Computed values

When RbLi2Ga2(BO3)3 (P2/c, No. 13) (at 300 K) is calculated with r2SCAN meta-GGA, the phonon thermal conductivity is 2.2 W/mK, the isotopically pure lattice thermal conductivity is 2.2 W/mK, the lattice thermal conductivity including grain-boundary scattering (100 nm grains) is 1.9 W/mK, the phonon thermal diffusivity is 0.98 mm²/s and the heat-capacity-weighted anharmonic linewidth (% of frequency) is 2.1.

When Ti2O(PO4)2 (P-1, No. 2) (at 600 K) is calculated with r2SCAN meta-GGA, the phononic part of the thermal conductivity for heat flow along the crystallographic a axis is 2.2 W/mK, the b-axis lattice thermal conductivity is 1.7 W/mK and the lattice thermal conductivity along the c axis is 2.3 W/mK.

We ran r2SCAN meta-GGA on ThB2O5 (C2/c, No. 15) (at 300 K) and found that its phononic part of the thermal conductivity for heat flow along the crystallographic a axis is 3.4 W/mK, its b-axis lattice thermal conductivity is 2.5 W/mK and its lattice thermal conductivity along the c axis is 2.3 W/mK.

When SnO(SO4) (C2/c, No. 15) (at 300 K) is calculated with r2SCAN meta-GGA, the phonon thermal conductivity is 3.3 W/mK, the isotopically pure lattice thermal conductivity is 3.3 W/mK, the lattice thermal conductivity including grain-boundary scattering (100 nm grains) is 2.7 W/mK, the phonon thermal diffusivity is 1.6 mm²/s and the heat-capacity-weighted anharmonic linewidth (% of frequency) is 2.9.

We ran r2SCAN+U on Ti(SO3)2 (P21/c) (at 300 K) and found that its phononic part of the thermal conductivity for heat flow along the crystallographic a axis is 2.6 W/mK, its b-axis lattice thermal conductivity is 2.0 W/mK and its lattice thermal conductivity along the c axis is 1.3 W/mK.

When MgCoP4O12 (C2/c) (at 300 K) is calculated with r2SCAN+U, the phononic part of the thermal conductivity for heat flow along the crystallographic a axis is 2.5 W/mK, the b-axis lattice thermal conductivity is 3.1 W/mK and the lattice thermal conductivity along the c axis is 2.5 W/mK.

We ran r2SCAN+U on NiSO4·H2O (C2/c) (at 300 K) and found that its phonon thermal conductivity is 5.8 W/mK, its isotopically pure lattice thermal conductivity is 5.9 W/mK, its lattice thermal conductivity including grain-boundary scattering (100 nm grains) is 4.4 W/mK, its phonon thermal diffusivity is 2.4 mm²/s and its heat-capacity-weighted anharmonic linewidth (% of frequency) is 1.8.

We ran r2SCAN meta-GGA on YBO2Se (Cmc21, No. 36) (at 300 K) and found that its phononic part of the thermal conductivity for heat flow along the crystallographic a axis is 4.3 W/mK, its b-axis lattice thermal conductivity is 1.8 W/mK and its lattice thermal conductivity along the c axis is 9.2 W/mK.

We ran r2SCAN meta-GGA on BaPt(PO4)2 (C2/m, No. 12) (at 300 K) and found that its phonon thermal conductivity is 3.0 W/mK, its isotopically pure lattice thermal conductivity is 3.0 W/mK, its lattice thermal conductivity including grain-boundary scattering (100 nm grains) is 2.4 W/mK, its phonon thermal diffusivity is 1.5 mm²/s and its heat-capacity-weighted anharmonic linewidth (% of frequency) is 2.5.

When SrNi2V2O8 (R-3, No. 148) (at 300 K) is calculated with r2SCAN+U, the phononic part of the thermal conductivity for heat flow along the crystallographic a axis is 2.3 W/mK and the b-axis lattice thermal conductivity is 2.3 W/mK.

When ZnSeO4·H2O (C2/c, No. 15) (at 300 K) is calculated with r2SCAN meta-GGA, the phonon thermal conductivity is 2.8 W/mK, the isotopically pure lattice thermal conductivity is 2.8 W/mK, the lattice thermal conductivity including grain-boundary scattering (100 nm grains) is 2.3 W/mK, the phonon thermal diffusivity is 1.2 mm²/s and the heat-capacity-weighted anharmonic linewidth (% of frequency) is 3.3.

When CuB2S4O16 (P-1, No. 2) (at 300 K) is calculated with r2SCAN meta-GGA, the phonon thermal conductivity is 2.1 W/mK, the isotopically pure lattice thermal conductivity is 2.1 W/mK, the lattice thermal conductivity including grain-boundary scattering (100 nm grains) is 1.8 W/mK, the phonon thermal diffusivity is 1.1 mm²/s and the heat-capacity-weighted anharmonic linewidth (% of frequency) is 2.0.

We ran r2SCAN meta-GGA on K2Zn2Si8O19 (C2, No. 5) (at 300 K) and found that its phononic part of the thermal conductivity for heat flow along the crystallographic a axis is 1.7 W/mK and its b-axis lattice thermal conductivity is 1.6 W/mK.

We ran r2SCAN meta-GGA on Ti3W(PO4)6 (R3) (at 300 K) and found that its phonon thermal conductivity is 1.6 W/mK, its isotopically pure lattice thermal conductivity is 1.6 W/mK, its lattice thermal conductivity including grain-boundary scattering (100 nm grains) is 1.5 W/mK, its phonon thermal diffusivity is 0.80 mm²/s and its heat-capacity-weighted anharmonic linewidth (% of frequency) is 3.0.

We ran r2SCAN meta-GGA on β-copper(II) pyrovanadate (at 300 K) and found that its phononic part of the thermal conductivity for heat flow along the crystallographic a axis is 2.0 W/mK, its b-axis lattice thermal conductivity is 2.8 W/mK and its lattice thermal conductivity along the c axis is 3.4 W/mK.

We ran r2SCAN+rVV10 on Mn(SeO4)2 (C2/m) (at 300 K) and found that its phononic part of the thermal conductivity for heat flow along the crystallographic a axis is 1.1 W/mK, its b-axis lattice thermal conductivity is 0.51 W/mK and its lattice thermal conductivity along the c axis is 6.9 W/mK.